When Ba2Co3S5 (space group Cmmm) is calculated with r2SCAN (remark: not the ground state), the D(E) averaged from about 0.2 eV below to about 0.2 eV above E_F is 0.361 states/eV per atom, the spin polarisation near the Fermi level is -71.62 % and the largest atomic spin magnetic moment is 2.144 μ_B.